Computed values

## NH2- and H-passivated Si(100)-(2×1) with one of each on every dimer and the NH2 groups lined up on a single side of the row, reaction Si-H* + Ru(tmm)(CO)3 → Si-Ru(CO)3(tmm·H)* (Ru(tmm)(CO)3 = tricarbonyl(trimethylenemethane)ruthenium), supercell area 1.18 nm², p_gas = 10 Pa
transition-state theory on rev-vdW-DF2//r2SCAN+rVV10 results
remark: this method missed its lab check on sticking probabilities; from a constrained structure, not a true saddle; with estimated vibrations
log10 of the rate constant from the adsorbed state in s⁻¹ at 250 °C: -3.8

## clean copper (111) surface, reaction Ru(tmm)(CO)3 → Ru(CO)3* + tmm* (Ru(tmm)(CO)3 = tricarbonyl(trimethylenemethane)ruthenium) at a full inhibitor layer of butyltrihydroxysilane (bound by Si(nBu)(OH)3 → SiC4H11O3* + ½ H2; 5.4 per nm²), supercell area 1.48 nm², p_gas = 10 Pa
transition-state theory on rev-vdW-DF2//r2SCAN+rVV10 results
remark: not checked against measurements; a surface atom is drawn up, over an unknown barrier; from a constrained structure, not a true saddle; its electronic state is in doubt; the reference layer relaxed to a lower form; with estimated vibrations
log10 of the rate constant from the adsorbed state in s⁻¹ at 250 °C: -25.1